Cs2GaTiCl6 (#71); r2SCAN+U+rVV10; mean electron mass 35.00 electron masses
Y2CuGe6 (Amm2); r²SCAN; permittivity at 633 nm (ε1) -5.8; permittivity at 633 nm (ε2) 24
ordered ZnSe0.25S0.75 (#215); r²SCAN; electrons per atom (filled shells, Zn 3d) 10; band centre from the valence band top (filled shells, Zn 3d) -6.23 eV; electrons per atom (filled shells, Se 4p) 5.2; band centre from the valence band top (filled shells, Se 4p) -2.23 eV; electrons per atom (filled shells, S 3p) 5.2; band centre from the valence band top (filled shells, S 3p) -2.73 eV
C20H20S2 (#2); r2SCAN+rVV10; electron mass (at 7° from a) 2.3 m_e; electron mass (at 18° from the normal to the ab plane) 8.8 m_e
CuAg9 (#65); r²SCAN; colour CIELAB (L*) 97; colour CIELAB (a*) 0.00; colour CIELAB (b*) 11; colour CIELAB (C*) 11
YNiGa3Ge (#107); r²SCAN; interband ε2 (3 eV) 18; interband ε2 (5 eV) 8.5
CuGa2O4 (P4122); HSE; sizes of the largest moments within atomic spheres (Cu) 0.77 μB
VPtGe (#11); r²SCAN; mean Bader charge (V) 0.90 e; mean Bader charge (Pt) -1.00 e; mean Bader charge (Ge) 0.09 e
MnZrO3 (#161); r2SCAN+U; energy above hull 28 meV/atom; density 5.28 g/cm³
CsRb2CrF6 (#2); r2SCAN+U; mean electron mass 7.20 electron masses
Ba2AuScO4 (#123); r²SCAN; field gradient Vzz (Ba) 11.1 ×10²¹ V/m²; field gradient's asymmetry (Ba) 0.00; quadrupole coupling size (Ba) 63.2 MHz; highest NQR line (Ba) 31.6 MHz; field gradient Vzz (Sc) 6.74 ×10²¹ V/m²; field gradient's asymmetry (Sc) 0.00
HfPd5Al (#123); r²SCAN; interband ε2 (3 eV) 21; interband ε2 (5 eV) 7.4
ZrNbIr6 (#123); r²SCAN; reflectance (450 nm) 61 %; reflectance (550 nm) 58 %; reflectance (633 nm) 53 %; reflectance (650 nm) 52 %
VCuZn3 (C2/m); r²SCAN; mean Bader basin volume (V) 12.0 Å³; mean Bader basin volume (Cu) 13.7 Å³; mean Bader basin volume (Zn) 13.9 Å³
Ba3Sr4Au4 (#71); r²SCAN; mean Bader basin volume (Ba) 33.2 Å³; mean Bader basin volume (Sr) 26.3 Å³; mean Bader basin volume (Au) 49.4 Å³
La3Ni8Zn3 (#71); r²SCAN; colour CIELAB (L*) 80; colour CIELAB (a*) 1; colour CIELAB (b*) 3; colour CIELAB (C*) 3